Sc3YB8 (P6/mmm)
functional: DFT-PBEsol
density of states within about 0.4 eV of the Fermi energy: 0.309 states/eV per atom
energy of mixing ΔE_mix (reference states: ScB2 and YB2, both in space group P6/mmm): 24.40 meV/atom

Mo2PAs3 (Cm), substitutional silicon impurity at the phosphorus site (Si_P), 1 out of 6
functional: DFT-PBEsol
density of states within about 0.4 eV of the Fermi energy: 0.339 states/eV per atom

Bi2Cs (Fd-3m)
functional: DFT (LDA)
remark: doubtful
density of states within about 0.4 eV of the Fermi energy: 0.459 states/eV per atom

W3GeSi5 (Fmm2), substitutional aluminum impurity at the silicon site (Al_Si) (next to 3 Ge, 2 Si and 5 W), 1 out of 15
functional: DFT-r2SCAN
density of states within about 0.4 eV of the Fermi energy: 0.158 states/eV per atom

Ni2AlBi (Pmn21)
functional: DFT (LDA)
density of states within about 0.4 eV of the Fermi energy: 0.493 states/eV per atom

ZrTiS3Se (P3m1), Cl substituting for S (site 2 of 3), 1 in 12
functional: rev-vdW-DF2
density of states within about 0.4 eV of the Fermi energy: 0.401 states/eV per atom

Al3NPSb (Cm), neutral interstitial phosphorus (P_i), 36-atom supercell
functional: SCAN
density of states within about 0.4 eV of the Fermi energy: 0.116 states/eV per atom

chromium monocarbide (Fm-3m)
functional: DFT-PBEsol
density of states within about 0.4 eV of the Fermi energy: 0.882 states/eV per atom
degree of spin polarisation around EF: 42.14 %
largest local magnetic moment (spin contribution): 1.372 μ_B

Ba4As3 (I-43d), neutral oxygen interstitial (O_i), 28-atom supercell
functional: DFT-PBEsol
density of states within about 0.4 eV of the Fermi energy: 0.627 states/eV per atom

Pt6Se5STe6 (P31m)
functional: DFT-r2SCAN
remark: doubtful
density of states within about 0.4 eV of the Fermi energy: 0.323 states/eV per atom

NiCo3Si8 (Pm-3m)
functional: DFT-r2SCAN
density of states within about 0.4 eV of the Fermi energy: 0.246 states/eV per atom

tin(II) tungstate (I41md)
functional: DFT-PBEsol
density of states within about 0.4 eV of the Fermi energy: 0.421 states/eV per atom

fcc elemental ruthenium, neutral monovacancy (V_Ru), 27-atom supercell
functional: SCAN
density of states within about 0.4 eV of the Fermi energy: 1.024 states/eV per atom

PdPtGe2 (Pmn21), (100) facet, film thickness 7.3 Å
functional: DFT-PBEsol
density of states within about 0.4 eV of the Fermi energy: 0.458 states/eV per atom

NiLiOS (P3m1), neutral oxygen vacancy (V_O), 36-atom supercell
functional: DFT-PBE
density of states within about 0.4 eV of the Fermi energy: 0.430 states/eV per atom
degree of spin polarisation around EF: 30.78 %
total spin magnetic moment of the cell: 6.745 μ_B
largest local magnetic moment (spin contribution): 0.762 μ_B

AlInSb2 (Pmm2), substitutional hafnium impurity at the indium site (Hf_In), 1 out of 8
functional: DFT-PBE
density of states within about 0.4 eV of the Fermi energy: 0.451 states/eV per atom

NbZrO4 (P-4m2), substitutional hafnium impurity at the zirconium site (Hf_Zr), 1 out of 4
functional: rSCAN
remark: doubtful
density of states within about 0.4 eV of the Fermi energy: 0.504 states/eV per atom

zinc germanium diarsenide (R3m), neutral antisite arsenic on the germanium sublattice (As_Ge), 28-atom supercell
functional: DFT-PBEsol
density of states within about 0.4 eV of the Fermi energy: 0.211 states/eV per atom

Ru2YSi2 (I4/mmm), neutral yttrium vacancy (V_Y), 25-atom supercell
functional: rSCAN
density of states within about 0.4 eV of the Fermi energy: 0.475 states/eV per atom

Zr2HfN3 (P-3m1)
functional: DFT-r2SCAN
density of states within about 0.4 eV of the Fermi energy: 0.316 states/eV per atom

MoTaSe4 (P-6m2)
functional: DFT (LDA)
density of states within about 0.4 eV of the Fermi energy: 0.372 states/eV per atom

SnGeSi (P3m1)
functional: DFT-r2SCAN
density of states within about 0.4 eV of the Fermi energy: 0.045 states/eV per atom

Pt3TiSi4 (Pm), substitutional gallium impurity at the silicon site (Ga_Si) (site 1 of 4), 1 out of 16
functional: DFT-PBE
density of states within about 0.4 eV of the Fermi energy: 0.504 states/eV per atom

Ti2GeSi3 (C2221)
functional: RPBE
density of states within about 0.4 eV of the Fermi energy: 0.349 states/eV per atom